DFT results

formula, symmetry, theory, calculated least direct gap [eV], calculated band gap with spin-orbit coupling [eV]
BaAgPuSe3, #63, r2SCAN+rVV10, 0.71, 0.46